Computed values

CoZr2As2 (P6_3/mmc, #194) by r²SCAN => E_form -1.04 eV per atom
Cu4Hf2Te5S (Cm) by MACE-MPA-0 (machine-learned potential) => E_form -0.56 eV per atom
Al2Ga4InSb7 (R3m, #160) by GGA-PBEsol => E_form -0.10 eV per atom
TaFeBa2O6 (Fm-3m, #225), 100% unlike-species pairs, P4/mmm ordering by GGA-PBEsol (remark: not the ground state) => E_form -2.63 eV per atom
Pb3SnSe3Te (Amm2) by LDA (remark: doubtful: it includes the strain energy of another functional's geometry) => E_form -0.42 eV per atom
NbRuIrCu (Pmmm) by PET-OMAD-S (machine-learned potential) => E_form -0.22 eV per atom
CoPtMo (Cmmm, #65) by optB88-vdW (remark: doubtful: it includes the strain energy of another functional's geometry) => E_form -0.09 eV per atom
SnAu2SrSe4 (I222, #23) by MACE-MPA-0 (machine-learned potential) (remark: doubtful: it relaxed to a cell whose proportions differ from the given one's by over 8%) => E_form -0.67 eV per atom